Compound; Space group; Method; Result
KAgReCl6; P-31c; r2SCAN+rVV10; "occupation n_3p per K atom 6.0; centre of gravity of the occupied K 3p states with respect to the top of the valence band -12.53 eV; occupation n_4d per Ag atom 9.9; centre of gravity of the occupied Ag 4d states with respect to the top of the valence band -1.66 eV; occupation n_5d per Re atom 4.9; centre of gravity of the occupied Re 5d states with respect to the top of the valence band -3.15 eV"
Al10MgO16; R3m; r²SCAN; "occupation n_3p per Al atom 0.7; centre of gravity of the occupied Al 3p states with respect to the top of the valence band -3.98 eV; occupation n_2p per O atom 5.2; centre of gravity of the occupied O 2p states with respect to the top of the valence band -2.87 eV"
Al5Rh2; P63/mmc; r²SCAN; "occupation n_4d per Rh atom 8.5; centre of gravity of the occupied Rh 4d states with respect to the Fermi energy -3.56 eV; occupation n_3p per Al atom 2.1; centre of gravity of the occupied Al 3p states with respect to the Fermi energy -4.28 eV"
Sr6N3HI2; P-3m1; r2SCAN+rVV10; "occupation n_2p per N atom 4.8; centre of gravity of the occupied N 2p states with respect to the top of the valence band -0.32 eV; occupation n_1s per H atom 1.6; centre of gravity of the occupied H 1s states with respect to the top of the valence band -3.00 eV; occupation n_5p per I atom 5.7; centre of gravity of the occupied I 5p states with respect to the top of the valence band -3.28 eV"